Computed values

trigonal ordered Al<sub>0.25</sub>Ga<sub>0.75</sub>As<sub>0.25</sub>Sb<sub>0.75</sub> (#156), (0001)-plane biaxial strain: -2% | PET-OMat-S (machine-learned potential) | volume per atom 27.7 Å³ per atom
orthorhombic PtAg<sub>2</sub>CuSn<sub>2</sub> (#71) | SevenNet-l3i5 (machine-learned potential) | lowest q = 0 optical phonon frequency ν<sub>opt</sub> (minus sign if imaginary) 47.40 cm⁻¹
hexagonal MgZrAu (#189) | SevenNet-l3i5 (machine-learned potential) | Hill-averaged shear modulus G<sub>H</sub> 15.68 GPa | Young's modulus E in the Hill approximation 44.66 GPa | elastic stiffness c11 116.1 GPa | elastic stiffness c12 82.12 GPa | elastic stiffness c13 95.70 GPa | elastic stiffness c33 102.3 GPa
tetragonal Ta<sub>7</sub>Ru (#139) | r²SCAN+SOC | volume per atom 17.3 Å³ per atom
orthorhombic CrV<sub>2</sub>CN<sub>2</sub> (#69), (001)-plane biaxial strain: +0.5% | BEEF-vdW | net spin moment 0.00 Bohr magnetons per atom
cubic SrHfPb<sub>2</sub>O<sub>6</sub> (#216), in the CaHfPb<sub>2</sub>O<sub>6</sub> lattice | HSE | mean distance to the closest neighbouring atom 2.220 Å | avg. NN distance at the Sr site (12 neighbors) 2.928 Å
orthorhombic W<sub>3</sub>RuN<sub>4</sub> (#42) | r²SCAN | theoretical band-gap energy 0.00 eV
monoclinic NaP<sub>3</sub>O<sub>8</sub> (#12), -1% [001] uniaxial strain | DSH | theoretical lowest direct band-gap energy E<sub>dir</sub> 9.640 eV
tetragonal BaEu<sub>4</sub>Y<sub>4</sub> (#139) | PET-OMat-S (machine-learned potential) | Hill-averaged shear modulus G<sub>H</sub> 11.58 GPa | Young's modulus E in the Hill approximation 29.23 GPa | elastic stiffness c11 39.44 GPa | elastic stiffness c12 3.53 GPa | elastic stiffness c13 17.33 GPa | elastic stiffness c33 29.53 GPa
monoclinic BaVAs<sub>2</sub>O<sub>8</sub> (#12), under 15 GPa | r²SCAN | net spin moment 0.08 Bohr magnetons per atom
rhombohedral V<sub>6</sub>C<sub>3</sub>B (#146) | MS0 (remark: doubtful: it includes the strain energy of another functional's geometry) | ΔE<sub>f</sub> -0.42 eV per atom
tetragonal Sc<sub>2</sub>OS<sub>2</sub> (#129), (001)-plane biaxial strain: +2.4% | GGA-PBEsol | density of states within about 0.2 eV of the Fermi energy 0.202 states/eV per atom | E(ε) − E(0) 12.44 meV/atom | direction-averaged in-plane stress σ<sub>ip</sub> (positive for tension) 4.831 GPa
Ba2CdF6 (I4/mmm) | TASK | electron effective mass 0.67 m_0
ReS4Se2Ta2 (P3m1) | BEEF-vdW (remark: doubtful: the cell isn't fully relaxed) | volume per atom 21.4 Å³ per atom
monoclinic Ge<sub>6</sub>S<sub>3</sub>Se<sub>2</sub>Te (#8) | GGA-PBEsol | ΔE<sub>f</sub> -0.23 eV per atom
tetragonal WIr<sub>2</sub>Ga (#123) | rSCAN | theoretical band-gap energy 0.00 eV